Computed values

the transition state of the gas-phase oxidative addition Pt(CH3)2(cod) + HF → PtH(CH3)2(cod)F (singlet path; cod: 1,5-cyclooctadiene) was studied in ωB97X-D3(BJ), where its breaking F–H bond length equals 1.36 Å, its order of the breaking fluorine-hydrogen bond from Mayer analysis equals 0.31, its interatomic distance R(Pt-F) of the incipient bond equals 2.25 Å, its Mayer's bond order for the nascent platinum-fluorine bond equals 0.29, its interatomic distance R(Pt-H) of the incipient bond equals 1.59 Å and its Mayer's bond order for the nascent platinum-hydrogen bond equals 0.63.